Computed values

SOGGA predicts that orthorhombic Co₂PtCu (Pmmm) has a formation enthalpy of 0.0 eV atom⁻¹.

PBEsol predicts that PtAg6 (I4/mmm) has a formation enthalpy of 0.0 eV atom⁻¹.

PET-MAD-S 1.6 (machine-learned potential) predicts that orthorhombic CaH₂F₄ (Fddd) has a formation enthalpy of -2.8 eV atom⁻¹.

HSE06 predicts that cubic TaFe₂ (Fd3̄m) has a formation enthalpy of 0.0 eV atom⁻¹. In experiments on TaFe2 (P63/mmc), the formation enthalpy is -13.8 kcal/mol (298 K).

RPA@PBEsol gives Cr3AlB4 (Pmmm) (remark: doubtful: it includes the strain energy of another functional's geometry) a formation enthalpy of -0.4 eV atom⁻¹.

rev-vdW-DF2 gives monoclinic ordered ZrSe₁.₅Te₀.₅ (C2/m) a formation enthalpy of -1.2 eV atom⁻¹.

vdW-DF-C09 gives tetragonal LaZnAl₂Si (I4mm) a formation enthalpy of -0.5 eV atom⁻¹.

PET-OMat-S (machine-learned potential) predicts that tetragonal PbZnSe₂ (P4/mmm) has a formation enthalpy of -0.3 eV atom⁻¹.

vdW-DF3-opt2 predicts that monoclinic Au₈Zn₂Cd (C2/m) (remark: doubtful: it includes the strain energy of another functional's geometry) has a formation enthalpy of -0.1 eV atom⁻¹.

PET-MAD-S 1.6 (machine-learned potential) predicts that Zn5CdS2Se4 (P1) has a formation enthalpy of -0.9 eV atom⁻¹.

PBEsol predicts that tetragonal Ni₃Pt₅Si₄ (I4̄2m) (ordering with I4̄2m symmetry, 58% of pairs unlike) has a formation enthalpy of -0.6 eV atom⁻¹.

PBEsol predicts that trigonal Ca₂PdAu₃In₂ (P3m1) has a formation enthalpy of -0.6 eV atom⁻¹.

SevenNet-l3i5 (machine-learned potential) gives monoclinic InGa₄N₄Sb (Cm) a formation enthalpy of 0.0 eV atom⁻¹.

SOGGA predicts that orthorhombic SrCaInN (Cmcm) (remark: doubtful: it includes the strain energy of another functional's geometry) has a formation enthalpy of -0.6 eV atom⁻¹.

WC gives CsFeF6 (R-3) a formation enthalpy of -2.1 eV atom⁻¹.

PET-OMAD-S+D3(BJ) (machine-learned potential) predicts that rhombohedral HgMg₂S₂Se (R3m) has a formation enthalpy of -1.0 eV atom⁻¹.